Calculated properties

S2Sb6Te7 (space group C2/m), (1 0 0) surface, 8.3 Å slab by HSE06 -> calculated smallest direct gap 1.269 eV
Nb2NiS6 (space group C2/m), sheet, 2 layers thick by HISS (remark: doubtful) -> calculated smallest direct gap 0.870 eV
Ra2Sn (space group Fm-3m), (1 1 1) surface, 9.8 Å slab by HSE06 -> calculated smallest direct gap 0.795 eV
Be2N2Sr (space group I4/mcm), (1 0 0) surface, 5.6 Å slab by TASK -> calculated smallest direct gap 2.756 eV
Bi2PbPo4 (space group R-3m), sheet, thickness 1 layer by HISS -> calculated smallest direct gap 1.346 eV, hole mass (harmonic mean over directions) 0.209 m_e
AlCl3 (space group R-3), sheet, 4 layers by HSE06+D3 -> calculated smallest direct gap 7.037 eV
As2Ba3BiNa3 (space group P-62m), (10-10) surface, 7.1 Å slab by HSE06 -> calculated smallest direct gap 0.518 eV
HfTiS2Se2 (space group C2/m), sheet, 2 layers by r2SCAN+D3(BJ) -> calculated smallest direct gap 0.281 eV
MgCd3S2Te2 (space group Cm), (010) surface, 10.9 Å film by HSE06 -> calculated smallest direct gap 2.534 eV
B7N4P3 (space group Cm), sheet, 2 layers thick by rVV10 -> calculated smallest direct gap 1.037 eV
C3Si2W (space group I-4m2), (1 0 0) surface, 6.2 Å slab by HSE06 -> calculated smallest direct gap 0.779 eV
Hg2MgSSe2 (space group Cmc2_1), (0 1 0) surface, 10.9 Å slab by PBEsol -> calculated smallest direct gap 1.011 eV
Ga2GeO5 (space group Cmcm) by HISS -> calculated smallest direct gap 5.935 eV
M'-type ytterbium tantalate, (0 1 0) surface, 5.3 Å slab by r2SCAN (remark: 4f levels left out) -> calculated smallest direct gap 5.298 eV
Fr2Se3 (space group Cmc2_1), (1 1 0) surface, 19.5 Å slab by TASK -> calculated smallest direct gap 1.862 eV
GeSc2Te4 (space group I-4m2) by HSEsol -> calculated smallest direct gap 0.778 eV